{"compound": "ordered Mg0.5Zn1.5BeSe3", "space_group": "P31m", "method": "DFT (LDA)", "mean electron effective mass [electron masses]": 0.15}
{"compound": "InF (indium monofluoride)", "space_group": "Fm-3m", "method": "r²SCAN+rVV10", "mean electron effective mass [electron masses]": 0.17}
{"compound": "ordered MgS0.4Se0.4Te0.2", "space_group": "Imm2", "method": "DFT (LDA)", "mean electron effective mass [electron masses]": 0.19}
{"compound": "rutile hafnium oxide", "space_group": "P4_2/mnm", "method": "DFT-PBE", "mean electron effective mass [electron masses]": 0.74}
{"compound": "Bi2Sb4Se6Te3", "system": "two-dimensional (2D) nanosheet, under an in-plane biaxial strain of -1.2%", "method": "GLLB-SC", "mean electron effective mass [electron masses]": 0.13}
{"compound": "ordered CsGeCl1.5Br1.5", "space_group": "Cm", "system": "pressure: 0.5 GPa", "method": "DFT-PBE", "mean electron effective mass [electron masses]": 0.19}
{"compound": "BaCaTi2O6", "space_group": "I-42m", "method": "DFT-PBEsol", "mean electron effective mass [electron masses]": 1.05}
{"compound": "GaYO3", "space_group": "C2/m", "method": "TPSS", "mean electron effective mass [electron masses]": 0.39}
{"compound": "ordered WS0.75Se1.25", "space_group": "Cm", "system": "+1.5% biaxial strain parallel to (100), zero out-of-plane strain", "method": "DFT (LDA)", "remark": "doubtful", "mean electron effective mass [electron masses]": 0.53}
{"compound": "Sn2NiPtTi2", "space_group": "R3m", "method": "DFT-PBEsol", "mean electron effective mass [electron masses]": 1.38}
{"compound": "ordered Ga2Se1.5Te1.5", "system": "two-dimensional (2D) nanosheet", "method": "DFT-PBE", "mean electron effective mass [electron masses]": 0.30}
{"compound": "GaLu3O6", "space_group": "R3", "method": "DFT (LDA)", "mean electron effective mass [electron masses]": 0.36}
{"compound": "Cu2O (cuprous oxide)", "space_group": "Pn-3m", "system": "[001]–[110] shear strain: +4.5%", "method": "PBE+D3(BJ)", "mean electron effective mass [electron masses]": 0.99, "measured": "unstrained Cu2O (cuprite, Pn-3m): electron mass = 0.99 m_e (polaron mass, uncorrected)"}
{"compound": "GeZnO2", "space_group": "P3m1", "system": "on the lattice of CdZnO2", "method": "DFT-PBE", "remark": "doubtful", "mean electron effective mass [electron masses]": 0.70}
{"compound": "t-zirconia", "method": "PBE+U", "mean electron effective mass [electron masses]": 0.80}
{"compound": "Mg2CaSb2", "space_group": "P-3m1", "method": "r²SCAN+D4", "mean electron effective mass [electron masses]": 0.31}